DFT results

At the GGA-PBE level, LiSbO3 [R-3] (-4.5% biaxial strain in the (11-20) plane, other dimensions held) shows a computed Eg of 3.12 eV.

According to PBE0@PBE, w-boron monoarsenide has a computed Eg of 2.43 eV. In the lab, BAs (F-43m) shows a band gap of 1.8 eV (approximate value).

According to GW (G0W0@PBE), hafnium zirconate [Pmmn] has a computed Eg of 5.84 eV.

At the LDA level, MoWGe2Si2 [Amm2] ((001) plane strained biaxially by +3%) shows a computed Eg of 0.00 eV.

At the HSE06@PBE level, GeCO4 [P21] shows a computed Eg of 5.54 eV.

According to HSE06, CdCu3SnSiO8 [R3m] (-3% biaxial strain in the (0001) plane) has a computed Eg of 2.93 eV.

According to HSE06, TaLi5O5 [C2/m] (uniaxially strained by +1.6% along [100], zero transverse strain) has a computed Eg of 5.23 eV.

At the GGA-PBEsol level, NiMnBa2O6 [P4/mmm] (-0.5% [110] uniaxial strain) shows a computed Eg of 0.00 eV.

At the MS2 level, CuAu-ordered GaInSb2 shows a computed Eg of 0.00 eV. Measurements on Ga0.5In0.5Sb (alloy, F-43m) find a band gap of 0.43 eV.

According to HSE06@PBE, Ge3Si3N8 [P-6] ((0001) plane strained biaxially by +2%, remaining dimensions unchanged) has a computed Eg of 3.92 eV.

At the HSE06+D3(BJ) level, GeSi2C3 [P3m1] (with the lattice vectors of SnSi2C3) shows a computed Eg of 2.24 eV.

At the LDA level, SnSrS2 [P21/c] (with the lattice vectors of BaSnS2) shows a computed Eg of 1.31 eV.

According to r²SCAN, In3Li5O4 [P2] has a computed Eg of 0.00 eV.

At the GW (G0W0@PBE) level, YGaIn2N4 [Pm] (-2% [001] uniaxial strain) shows a computed Eg of 1.19 eV.

According to GW (G0W0@PBE), PbFCl-type BaFCl ((001) plane strained biaxially by +2.4%) has a computed Eg of 8.16 eV.

At the GGA-PBEsol level, Ti4Al2CN [P-3m1] (-3.6% biaxial strain in the (10-10) plane, other dimensions held) shows a computed Eg of 0.00 eV.

At the r²SCAN level, zinc-blende SnC [F-43m] shows a computed Eg of 1.04 eV.

According to HSE03, rock-salt CsH [Fm-3m] has a computed Eg of 2.93 eV. In the lab, it shows a band gap of 4.4 eV (at zero pressure).

According to LDA, TiW2HfO8 [Cmmm] (+1% [001] uniaxial strain) has a computed Eg of 0.00 eV.

According to HSE06@PBE, Ag2Na3F5 [Immm] (+2% [001] uniaxial strain) has a computed Eg of 2.81 eV.

At the HSE06@PBE level, a 2D slab of Mo3WSSe7 (biaxial in-plane strain ε = +1%) shows a computed Eg of 1.90 eV.

At the GFN1-xTB (tight binding) level, β-trisilicon tetranitride (external pressure of 7.5 GPa) shows a computed Eg of 5.07 eV. Measurements on Si3N4 (amorphous) at ambient pressure find a band gap of 5.0 eV (stoichiometric).

According to LAK, NbW3GeSi7 [Cm] has a computed Eg of 0.00 eV.

According to LDA, SnZnLi2S4 [I-42m] (uniaxially strained by +1.5% along [100], zero transverse strain) has a computed Eg of 1.50 eV. Experimentally, unstrained SnZnLi2S4 (phase not stated) has a band gap of 2.87 eV.